{"formula": "a-InGaZnO4", "case": "In atom (with a share of the trapped electrons; neighbours O at 2.12, 2.18, 2.26 and 2.31 Å; nearest metal In at 2.84 Å; 2.08 Å from the defect) at an O vacancy (charge 0; the missing O was bonded to 2 In, 1 Ga and 1 Zn; nearest metals In at 2.0 Å, In at 2.1 Å, Ga at 2.4 Å, Zn at 2.4 Å and In at 3.2 Å)", "xc": "r²SCAN", "remark": "a learned potential made the glass", "change in atomic-sphere s occupancy Δns (same atom, with the defect minus without)": 0.13}